When Cu4Nb3Ti4W (space group I4mm) is calculated with r²SCAN, the mean atomic volume is 15.2 Å^3/atom. When a (0 1 0) slab of AtBa2N2 (space group C2/c) (8.8 Å thin film) is calculated with HSE (remark: doubtful: this k-mesh is coarse for a metal), the electron affinity χ is 1.48 eV. When a (0 0 1) slab of Al4BaPt4 (space group I4/m) (9.2 Å thin film) is calculated with GGA-PBEsol, the surface energy γ is 1.23 J m⁻². We ran DFT-LDA on a nanosheet of BrF6HgP (space group P1) (thickness of 2 layers) (remark: doubtful) and found that its electron affinity χ is 10.09 eV. When the neutral Mo vacancy (V_Mo) (site 3 of 3) in AlMo3N6W2 (space group P3m1) (48-atom supercell, referenced to the pure elements) is calculated with MS-B86bl (remark: doubtful: it includes the strain energy of another functional's geometry), the energy of formation is 1.77 eV. We ran PET-OMat-S (machine-learned potential) on NaCaNi4In4 (space group P-1) and found that its heat of formation is -0.14 eV per atom. We ran SevenNet-l3i5 (machine-learned potential) on a (0001) slab of η-Ni3Ti (10.3 Å thin film) and found that its surface energy γ is 1.77 J m⁻². We ran HSE on a neutral Mg vacancy (next to 2 Cu and 10 Mg) in Mg14CuAl (space group P-6m2) (48-atom cell) and found that its electronic density of states near the Fermi level (within about 0.4 eV) is 0.298 states/eV per atom.